{"formula": "gaseous Ni(CNMe)⁺", "case": "doublet, cation of: (methyl isocyanide)nickel", "xc": "ωB97X-D3(BJ)", "zero point energy (ZPE) [eV]": 1.301, "lowest harmonic wavenumber ν̃_min [cm-1]": 147, "maximum harmonic vibrational wavenumber [cm-1]": 3198}
{"formula": "gaseous Co(OMe)⁻", "case": "quartet, anion of: methoxocobalt", "xc": "ωB97X-D3(BJ)", "zero point energy (ZPE) [eV]": 1.078, "lowest harmonic wavenumber ν̃_min [cm-1]": 69, "maximum harmonic vibrational wavenumber [cm-1]": 2925}